First-principles data

- gaseous PtF3, name: platinum trifluoride: PBE0-D3(BJ)//ωB97X-D3(BJ) (remark: not checked against measurements) ionization energy without geometry relaxation 11.79 eV, vertical electron affinity 3.39 eV, electron affinity E(optimized neutral) − E(optimized anion) 3.67 eV, E(neutral) − E(anion) at the anion's equilibrium geometry 4.03 eV
- gaseous AlH2(NMe3), name: dihydrido(trimethylamine)aluminium: ωB97M-V//ωB97X-D3(BJ) (remark: not checked against measurements) ionization energy without geometry relaxation 5.98 eV, IP_ad 5.07 eV, electron affinity E(optimized neutral) − E(optimized anion) 0.36 eV, E(neutral) − E(anion) at the anion's equilibrium geometry 0.70 eV
- gaseous BCl3(thf), name: trichloro(tetrahydrofuran)boron: PBE0-D3(BJ)//ωB97X-D3(BJ) (remark: not checked against measurements) ionization energy without geometry relaxation 9.82 eV, IP_ad 9.42 eV, EA (adiabatic, to the rearranged anion) 1.61 eV, VDE of the rearranged anion 4.58 eV
- gaseous Ni(C2H4)(CO), name: carbonyl(ethylene)nickel: CCSD(T)//ωB97X-D3(BJ) (remark: not checked against measurements; a large triples correction) ionization energy without geometry relaxation 7.75 eV, IP_ad 7.39 eV
- gaseous ZnEt(OtBu), name: (tert-butoxo)(ethyl)zinc: B2GP-PLYP-D3(BJ)//ωB97X-D3(BJ) (remark: not checked against measurements) ionization energy without geometry relaxation 9.15 eV, IP_ad 8.72 eV
- gaseous ReOF3, name: trifluorooxorhenium: PBE0-D3(BJ)//ωB97X-D3(BJ) (remark: not checked against measurements) ionization energy without geometry relaxation 10.40 eV, IP_ad 9.64 eV, vertical electron affinity 1.95 eV, electron affinity E(optimized neutral) − E(optimized anion) 2.81 eV, E(neutral) − E(anion) at the anion's equilibrium geometry 3.47 eV
- gaseous CHFBrI, name: bromofluoroiodomethane: B2GP-PLYP-D3(BJ)//ωB97X-D3(BJ) ionization energy without geometry relaxation 9.82 eV
- gaseous SnH(OMe), name: hydrido(methoxo)tin: ωB97M-V//ωB97X-D3(BJ) (remark: not checked against measurements) ionization energy without geometry relaxation 9.07 eV, IP_ad 8.59 eV, vertical electron affinity 0.71 eV, electron affinity E(optimized neutral) − E(optimized anion) 0.89 eV, E(neutral) − E(anion) at the anion's equilibrium geometry 1.00 eV